Q: What does AM05 give for HfN2Zn in I-42d?
A: The me* is 0.60 mₑ.

Task: estimate the DFT (LDA) result for SnHfO3 in R3m.
Answer: me* 0.41 mₑ